Compound	System	Method	Remark	Initial-state Si 2p core-level binding energy shift relative to the pristine crystal, averaged over 2 atoms at 3.0 Å from the defect center (lower value of 2 inequivalent site types at that distance) [eV]	Initial-state Si 2p core-level binding energy shift relative to the pristine crystal, averaged over 3 atoms at 3.0 Å from the defect center (higher value of 2 inequivalent site types at that distance) [eV]	Initial-state Si 2p core-level binding energy shift relative to the pristine crystal for an atom 3.1 Å from the defect center [eV]	Initial-state EB(defective) − EB(pristine) for Si 2p, averaged over 2 atoms 4.1 Å from the defect center [eV]	Initial-state EB(defective) − EB(pristine) for Si 2p, averaged over 3 atoms 4.8 Å from the defect center [eV]	Initial-state Si 2p BE shift vs. pristine bulk (one atom at 4.9 Å from the defect center, lower-valued of 2 distinct environments there) [eV]
silicon-I	Al-Ga pair (Al_{Si}–Ga_{Si}), defect charge of 0	r2SCAN meta-GGA	such values missed their lab check; one k-point can split like atoms by about 0.3 eV; the frozen core may make Si's shifts 10 to 20% too large	-0.37	-0.19	-0.43	-0.07	0.09	0.03